## V3Pb in P6_3/mmc, no. 194
r2SCAN meta-GGA results
density: 9.289 g/cm^3
mean nearest-neighbour distance: 2.594 Å
lattice parameter along the a axis: 5.730 Å
lattice parameter c: 4.527 Å
mean Pb-site bond distance (CN = 12): 2.903 Å

## CuAu-ordered In0.5Ga0.5Sb in P-4m2, no. 115
HSE06 hybrid DFT results
calculated smallest direct gap: 0.247 eV
measured: In0.5Ga0.5Sb (alloy, F-43m): band gap 0.34 eV

## ordered In0.25Ga0.25Al0.5P in Pmm2, no. 25
DFT (PBEsol) results
formation energy: -0.43 eV/atom

## AgGaOS in P3m1, no. 156, 2.5 GPa
DFT (PBEsol) results
lattice parameter along the a axis: 3.303 Å
lattice parameter c: 6.691 Å
density: 5.927 g/cm^3
mean nearest-neighbour distance: 2.126 Å
shortest bond length from Ag to its first coordination sphere: 2.298 Å
longest center-to-vertex distance in the Ag coordination polyhedron: 2.483 Å

## PdAuSn8 in C222, no. 21, biaxially strained by -0.75% in the (001) plane
PET-MAD-S 1.6 (machine-learned potential) results
V/N: 24.7 Å3/atom

## ordered Sb2S1.5Se1.5 in Pm, no. 6
r²SCAN+D3(BJ) results
formation energy: -0.33 eV/atom

## CuRh2O4 in Fd-3m, +0.5% biaxial strain in the (001) plane
revPBE results
net magnetic moment μ: 0.00 μ_B/atom

## IrNi2Si6 in Immm
optB86b-vdW results
formation energy: -0.41 eV/atom

## ordered AlTe0.5Se0.25S0.25 in P31m, no. 157
r²SCAN+D3(BJ) results
remark: doubtful: it includes the strain energy of another functional's geometry
relative energy vs. P3m1 ordering: -3.715 meV atom⁻¹

## Ba2ZnCoP3 in C2/m
DFT (PBE) results
formation energy: -0.69 eV/atom

## ordered Sn0.25Si0.25Ge0.5 in Pm, no. 6, biaxially strained by +1.5% in the (100) plane
DFT (PBEsol) results
density of states N(E) averaged over approximately EF ± 0.4 eV: 0.082 states/eV per atom

## Ba3Zr2SnO9 in Cmmm
rigid-ion Morse (force field) results
modulus of rigidity (Hill average): 99.75 GPa
VRH Young's modulus: 250.5 GPa
ν_VRH: 0.255
polycrystalline longitudinal elastic wave velocity vl: 6.820 km s⁻¹
isotropic aggregate VS: 3.909 km s⁻¹
Debye temperature from elastic constants: 529.8 K

## ScTaPb2 in Amm2, no. 38
DFT (PBEsol) results
density of states N(E) averaged over approximately EF ± 0.4 eV: 0.743 states/eV per atom

## antiperovskite tetracobalt nitride, keeping the Mn4N lattice
SevenNet-l3i5 (machine-learned potential) results
polycrystalline longitudinal elastic wave velocity vl: 5.702 km s⁻¹
isotropic aggregate VS: 2.385 km s⁻¹
Debye temperature from elastic constants: 367.0 K

## SrNb3C6 in R3m
DFT (PBE) results
formation energy: 0.09 eV/atom

## NbWS4, 2D sheet, +1% in-plane biaxial strain
DFT-LDA results
density of states N(E) averaged over approximately EF ± 0.2 eV: 0.435 states/eV per atom

## Ca3ZrOsO7 in I4mm, no. 107
optB88-vdW results
density of states N(E) averaged over approximately EF ± 0.4 eV: 0.280 states/eV per atom
maximum local spin moment: 0.013 μ_B

## fluorite-type silica
GW (G0W0@PBE) results
calculated VBM–CBM gap: 3.52 eV
measured: SiO2 (α-quartz, P3121): band gap 8.9 eV

## ordered PbZr0.5Ti0.5O3 in R3m, no. 160
r2SCAN meta-GGA results
calculated VBM–CBM gap: 3.00 eV

## NaMnH3 in Pm-3m, -0.75% biaxial strain in the (111) plane
DFT (PBE) results
remark: not the ground state
net magnetic moment μ: 0.00 μ_B/atom

## ZnGeN2 in R3m
DFT (PBE) results
remark: doubtful: it includes the strain energy of another functional's geometry
formation energy: 0.01 eV/atom

## Fe in I-43m
DFT (PBE) results
remark: doubtful
mean nearest-neighbour distance: 2.383 Å
lattice parameter along the a axis: 8.870 Å
average distance from the Fe site to its first coordination shell: 2.626 Å

## K2InCoF6 in Fm-3m, no. 225
PET-OMat-S (machine-learned potential) results
bulk modulus K: 57 GPa

## MgZnO2 in P3m1
DFT (PBE) results
lattice parameter along the a axis: 3.298 Å
lattice parameter c: 10.44 Å
density: 4.112 g/cm^3
mean nearest-neighbour distance: 1.996 Å
shortest bond length from Zn to its first coordination sphere: 2.002 Å
longest center-to-vertex distance in the Zn coordination polyhedron: 2.020 Å